## La1 Ni4 Pb1 (Cmmm), lattice fixed to that of LaNi₄Ge
PBEsol results
mean distance to the nearest neighbour: 2.441 Å
mean distance from the Pb site to its 8 nearest neighbours: 2.517 Å

## Se2 V1 (P6₃mc), lattice fixed to that of TaSe₂
rev-vdW-DF2 results
mean distance to the nearest neighbour: 2.533 Å
mean distance from the V site to its 6 nearest neighbours: 2.534 Å

## Cu2 Se5 Sr2 Zr1 (C2/m), under uniaxial strain of +3% in the [010] direction, other dimensions fixed
r2SCAN results
mean distance to the nearest neighbour: 2.587 Å
shortest distance from Cu to its first shell of neighbours: 2.409 Å
longest distance from Cu to its first shell of neighbours: 2.468 Å

## Al3 Ga1 P7 Y3 (R3m), lattice fixed to that of In₃GaAl₃P₇
HSE06 results
mean distance to the nearest neighbour: 2.384 Å
mean distance from the Y site to its 4 nearest neighbours: 2.582 Å

## La1 Sn2 Zn1 (P2₁/m), lattice fixed to that of LaZnGe₂
PBEsol results
mean distance to the nearest neighbour: 2.583 Å
mean distance from the Sn site to its first shell of neighbours: 2.576 Å

## LiNbO3-type MgTiO₃, biaxially strained by +2% in the (0001) plane, cell otherwise fixed
HSE06 results
mean distance to the nearest neighbour: 1.898 Å
shortest distance from O to its first shell of neighbours: 1.849 Å
longest distance from O to its first shell of neighbours: 2.169 Å

## C1 Ru1 Zr6 (P-1), lattice fixed to that of Zr₆RuO
r2SCAN results
mean distance to the nearest neighbour: 2.296 Å
mean distance from the C site to its 6 nearest neighbours: 2.265 Å

## Ba2 Ca1 Se3 (P-3m1), lattice fixed to that of Ba₂CaS₃
r2SCAN results
mean distance to the nearest neighbour: 3.060 Å
mean distance from the Se site to its 6 nearest neighbours: 3.097 Å